Crystal & Space group & Case & measured & Functional & Remark & Magnetization M [μB/atom] \\
\hline
cubic Ra2LaOsO6 & Fm-3m, No. 225 & (001) biaxial strain, ε_∥ = +3%, ε_⊥ = 0 & - & DFT (r2SCAN) & - & 0.30 \\
cubic ScTiMn4 & F-43m, No. 216 & up-up-down-down magnetic structure & - & MS-PBEl & - & 0.00 \\
cubic tetramanganese nitride & Pm-3m, No. 221 & -0.8% axial strain in the [111] direction & unstrained Mn4N (Pm-3m): saturation moment per atom 0.194 μB & hybrid DFT (HSE06) & - & 3.07 \\
tetragonal Fe3Pt4Cu & P4/mmm, No. 123 & - & - & PBEsol+SOC & - & 1.20 \\
LaFeO3 & R-3c & spins parallel & LaFeO3 (orthorhombic perovskite, Pnma): saturation moment per atom 0.0088 μB (single crystal, in a saturating field, weak ferromagnetic moment of canted antiferromagnet, bulk) & hybrid DFT (HSE06) & - & 1.00 \\
Ta3MoO8 & I4/mmm & - & - & DFT (r2SCAN) & doubtful & 0.42 \\
tetragonal Fe5RhPt2 & I4/mmm, No. 139 & (001)-plane biaxial strain: +2% & - & DFT (LDA) & - & 1.66 \\
orthorhombic ErSeI & Pmmn, No. 59 & - & - & r2SCAN+D3(BJ) & not the ground state & 1.00 \\
orthorhombic Fe5Al3 & Cmmm, No. 65 & - & - & WC & - & 0.41 \\
Co3Ni & R-3m & -1.5% biaxial strain in the (0001) plane & - & OFR2 & - & 1.41 \\
orthorhombic IrCo6Ni5 & Cmmm, No. 65 & - & - & DFT (PBEsol) & - & 1.14 \\
rhombohedral Gd6UO12 & R-3, No. 148 & - & - & DFT (PBEsol) & - & 2.21 \\
monoclinic CmS2 & P2_1/m, No. 11 & - & - & PBEsol+D4 & - & 0.00 \\
cubic BaSmPt4 & F-43m, No. 216 & - & - & PBEsol+SOC & - & 0.95 \\
Cr2NiZn & P4/mmm & - & - & HSE03 & - & 0.00 \\
tetragonal MnPd4In5 & P4/mmm, No. 123 & - & - & DFT (LDA) & - & 0.30 \\
GdFe9Ga4B & I4/mcm & - & - & PBE+U & - & 0.62 \\
Co7Ni5 & Pmm2 & +1% uniaxial strain along [001] & - & DFT (PBEsol) & - & 1.22 \\
monoclinic Mg2Cr2O7 & C2/m, No. 12 & ++− spin pattern & - & GAM & - & 0.06 \\
RbFeF6 & R-3 & on the lattice of KFeF6 & - & vdW-DF-cx & - & 0.38 \\
EuNi & Cmcm & on the lattice of EuPd & - & optPBE-vdW & - & 3.47 \\
tetragonal CoNi6Sb & P4/mmm, No. 123 & (110) biaxial strain, ε_∥ = +1%, ε_⊥ = 0 & - & DFT (r2SCAN) & - & 0.60 \\
hexagonal LaCmBr3Cl3 & P-6, No. 174 & -1.5% axial strain in the [11-20] direction & - & r2SCAN50 & - & 0.88 \\
tetragonal NbCrIr6 & P4/mmm, No. 123 & - & - & DFT (PBEsol) & - & 0.16 \\
orthorhombic MnPt4CoNi3 & Imm2, No. 44 & (001)-plane biaxial strain: +1% & - & DFT (r2SCAN) & - & 1.01 \\
tetragonal CrFe5Al2 & I4/mmm, No. 139 & - & - & rVV10 & - & 0.50 \\
tetragonal Ta5Mn4Co & P4/mmm, No. 123 & - & - & WC & - & 0.14 \\
wurtzite manganese sulfide & - & udud magnetic order & - & HSE12s & - & 0.00 \\
tetragonal Ca2Ti2As2OCl2 & I4/mmm, No. 139 & (001)-plane biaxial strain: +1.5% & - & hybrid DFT (HSE06) & - & 0.22 \\
tetragonal CrNi6Bi & P4/mmm, No. 123 & - & - & DFT (r2SCAN) & doubtful & 0.65 \\
tetragonal MnMgGe & I4mm, No. 107 & - & - & SCAN+rVV10 & - & 0.96 \\
NaRuO3 & R-3c & - & - & DFT (r2SCAN) & not the ground state & 0.45 \\